Computed values

Crystal & Space group & Case & Method & Remark & Result \\
\hline
3C-SiC & F-43m, no. 216 & point defect $\mathrm{Sn_{i}}$, lowest-energy state along the hop path & r2SCAN & a rival form or path lies close; not checked against measurements & lowest principal value of the elastic dipole (positive if it expands the crystal) (charge +4, Fermi level at the valence band top) 28.1 eV; middle principal value of the elastic dipole (positive if it expands the crystal) (charge +4, Fermi level at the valence band top) 28.4 eV; highest principal value of the elastic dipole (positive if it expands the crystal) (charge +4, Fermi level at the valence band top) 28.4 eV \\
monoclinic ZrO2 & P21/c & Sr on Zr's site, in its lowest form at each charge & DD-r2SCAN & not checked against measurements & lowest principal value of the elastic dipole (positive if it expands the crystal) (charge -2, Fermi level at the valence band top) 11.2 eV; middle principal value of the elastic dipole (positive if it expands the crystal) (charge -2, Fermi level at the valence band top) 18.1 eV; highest principal value of the elastic dipole (positive if it expands the crystal) (charge -2, Fermi level at the valence band top) 25.9 eV \\
AlN & - & $\mathrm{Mg_{Al}}$–$\mathrm{Va_{Al}}$ complex, charge-state-specific ground-state geometry & r2SCAN & the spin is unsure; not checked against measurements & lowest principal value of the elastic dipole (positive if it expands the crystal) (charge 0) 10.6 eV; middle principal value of the elastic dipole (positive if it expands the crystal) (charge 0) 15.1 eV; highest principal value of the elastic dipole (positive if it expands the crystal) (charge 0) 15.2 eV \\
m-HfO$_2$ & - & $\mathrm{C_{O}}$–$\mathrm{N_{O}}$ complex, charge-state-specific ground-state geometry & DD-r2SCAN & not checked against measurements & lowest principal value of the elastic dipole (positive if it expands the crystal) (charge +3, Fermi level at the valence band top) 0.1 eV; middle principal value of the elastic dipole (positive if it expands the crystal) (charge +3, Fermi level at the valence band top) 6.1 eV; highest principal value of the elastic dipole (positive if it expands the crystal) (charge +3, Fermi level at the valence band top) 13.3 eV \\
theta-Al$_2$O$_3$ & - & $\mathrm{Va_{Al}}$–$\mathrm{H_{i}}$ complex, charge-state-specific ground-state geometry & r2SCAN & the supercell may bias an open shell's anisotropy; not checked against measurements & lowest principal value of the elastic dipole (positive if it expands the crystal) (charge 0) -10.3 eV; middle principal value of the elastic dipole (positive if it expands the crystal) (charge 0) -0.3 eV; highest principal value of the elastic dipole (positive if it expands the crystal) (charge 0) 5.2 eV \\
monoclinic InGaZnO$_4$ & P2/m, no. 10 & point defect $\mathrm{F_{i}}$, chemically ordered cations, lowest-energy relaxed structure in each charge state & HSE06 & not checked against measurements & lowest principal value of the elastic dipole (positive if it expands the crystal) (charge -1, Fermi level at the valence band top) 2.5 eV; middle principal value of the elastic dipole (positive if it expands the crystal) (charge -1, Fermi level at the valence band top) 9.8 eV; highest principal value of the elastic dipole (positive if it expands the crystal) (charge -1, Fermi level at the valence band top) 13.4 eV \\
diamond (C) & - & point defect $\mathrm{Hg_{C}}$, charge-state-specific ground-state geometry & r2SCAN & - & lowest principal value of the elastic dipole (positive if it expands the crystal) (charge -1, Fermi level at the valence band top) 40.3 eV; middle principal value of the elastic dipole (positive if it expands the crystal) (charge -1, Fermi level at the valence band top) 54.1 eV; highest principal value of the elastic dipole (positive if it expands the crystal) (charge -1, Fermi level at the valence band top) 54.1 eV \\
diamond cubic Si & Fd-3m & N on Si's site next to interstitial C, in its lowest form at each charge & r2SCAN & - & lowest principal value of the elastic dipole (positive if it expands the crystal) (charge +1, Fermi level at the valence band top) -22.6 eV; middle principal value of the elastic dipole (positive if it expands the crystal) (charge +1, Fermi level at the valence band top) -10.1 eV; highest principal value of the elastic dipole (positive if it expands the crystal) (charge +1, Fermi level at the valence band top) 0.0 eV \\
alpha-quartz SiO2 & P3221 & P on Si's site, in its lowest form at each charge & DD-r2SCAN & not checked against measurements & lowest principal value of the elastic dipole (positive if it expands the crystal) (charge -1, Fermi level at the valence band top) -3.9 eV; middle principal value of the elastic dipole (positive if it expands the crystal) (charge -1, Fermi level at the valence band top) 2.2 eV; highest principal value of the elastic dipole (positive if it expands the crystal) (charge -1, Fermi level at the valence band top) 5.7 eV \\
HfZrO4 & Pc & F on O's site next to a vacancy of Zr, an ordered alloy, in its lowest form at each charge & r2SCAN & not checked against measurements & lowest principal value of the elastic dipole (positive if it expands the crystal) (charge -3, Fermi level at the valence band top) 1.5 eV; middle principal value of the elastic dipole (positive if it expands the crystal) (charge -3, Fermi level at the valence band top) 11.3 eV; highest principal value of the elastic dipole (positive if it expands the crystal) (charge -3, Fermi level at the valence band top) 14.6 eV \\
bixbyite In$_2$O$_3$ & - & point defect $\mathrm{Va_{In}}$, charge-state-specific ground-state geometry & DD-r2SCAN & not checked against measurements & lowest principal value of the elastic dipole (positive if it expands the crystal) (charge -3, Fermi level at the valence band top) 8.3 eV; middle principal value of the elastic dipole (positive if it expands the crystal) (charge -3, Fermi level at the valence band top) 8.3 eV; highest principal value of the elastic dipole (positive if it expands the crystal) (charge -3, Fermi level at the valence band top) 15.5 eV \\
GaN & - & $\mathrm{Si_{Ga}}$–$\mathrm{H_{i}}$ complex, charge-state-specific ground-state geometry & r2SCAN & the pair may not be bound; not checked against measurements & lowest principal value of the elastic dipole (positive if it expands the crystal) (charge +2, Fermi level at the valence band top) 1.7 eV; middle principal value of the elastic dipole (positive if it expands the crystal) (charge +2, Fermi level at the valence band top) 4.2 eV; highest principal value of the elastic dipole (positive if it expands the crystal) (charge +2, Fermi level at the valence band top) 5.9 eV \\
β-Ga$_2$O$_3$ & C2/m, no. 12 & $\mathrm{C_{O}}$–$\mathrm{H_{i}}$ complex, charge-state-specific ground-state geometry & HSE06 & not checked against measurements & lowest principal value of the elastic dipole (positive if it expands the crystal) (charge +3, Fermi level at the valence band top) -0.1 eV; middle principal value of the elastic dipole (positive if it expands the crystal) (charge +3, Fermi level at the valence band top) 13.8 eV; highest principal value of the elastic dipole (positive if it expands the crystal) (charge +3, Fermi level at the valence band top) 21.3 eV \\
β-Si$_3$N$_4$ & P6$_3$/m, no. 176 & point defect $\mathrm{C_{N}}$, charge-state-specific ground-state geometry & r2SCAN & not checked against measurements & lowest principal value of the elastic dipole (positive if it expands the crystal) (charge +1, Fermi level at the valence band top) -12.7 eV; middle principal value of the elastic dipole (positive if it expands the crystal) (charge +1, Fermi level at the valence band top) 9.5 eV; highest principal value of the elastic dipole (positive if it expands the crystal) (charge +1, Fermi level at the valence band top) 9.5 eV \\